Within RPBE, the Co4Ga3Ge (21-31) surface (R3, No. 146) is found to have a DFT-RPBE adsorption energy E_ads of O of 0.134 eV. the ZrTa2N (0 0 1) surface (P4/nmm, No. 129) (slab: large) was studied in RPBE, where its DFT-RPBE adsorption energy E_ads of O equals -0.43 eV. NiPd3S4 (P42/m) was studied in RPBE, where its DFT-RPBE adsorption energy E_ads of O equals 1.45 eV, its *OH adsorption energy ΔE from RPBE equals 0.68 eV and its RPBE adsorption energy of O relative to that of OH equals 0.77 eV. the Nb5Te4 (1 1 0) surface (I4/m, No. 87) was studied in RPBE, where its DFT-RPBE adsorption energy E_ads of O equals -0.446 eV. the Fe4Al (1 2 1) surface (I4/m, No. 87) was studied in RPBE, where its DFT-RPBE adsorption energy E_ads of O equals -0.70 eV, its DFT-RPBE adsorption energy E_ads of C equals 1.71 eV and its ΔE_C* − ΔE_O* (RPBE) equals 2.414 eV. The (10-11) surface of GdCo3B2 (P6/mmm) was studied in RPBE, where its DFT-RPBE adsorption energy E_ads of O equals -2.191 eV. the BaPd3Sn (1 1 2) surface (I4mm, No. 107) (slab: large) was studied in RPBE (remark: relaxed again to a volume 8% larger than its try's), where its DFT-RPBE adsorption energy E_ads of O equals 0.51 eV, its *OH adsorption energy ΔE from RPBE equals -0.35 eV and its RPBE adsorption energy of O relative to that of OH equals 0.86 eV. the Pd4AuCd3 (1 1 2) surface (Pmmm, No. 47) was studied in RPBE, where its DFT-RPBE adsorption energy E_ads of O equals 1.61 eV, its *CO adsorption energy ΔE from RPBE equals -0.95 eV and its RPBE adsorption energy of O relative to that of CO equals 2.565 eV. Within RPBE, the LaCu2Sn2 (1 1 2) surface (P4/nmm, No. 129) is found to have a DFT-RPBE adsorption energy E_ads of O of -0.61 eV, a *CO adsorption energy ΔE from RPBE of -0.83 eV and a RPBE adsorption energy of O relative to that of CO of 0.22 eV. Within RPBE, the Mg2Rh3Sn (1 3 1) surface (Cmmm, No. 65) is found to have a DFT-RPBE adsorption energy E_ads of O of -0.02 eV, a *CO adsorption energy ΔE from RPBE of -1.90 eV and a RPBE adsorption energy of O relative to that of CO of 1.885 eV. the monoclinic FeGe (1 0 0) surface was studied in RPBE, where its DFT-RPBE adsorption energy E_ads of O equals 0.135 eV. the LaRh2Ge2 (0 0 1) surface (I4/mmm, No. 139) was studied in RPBE, where its DFT-RPBE adsorption energy E_ads of O equals -0.65 eV, its *OH adsorption energy ΔE from RPBE equals -1.23 eV and its RPBE adsorption energy of O relative to that of OH equals 0.58 eV.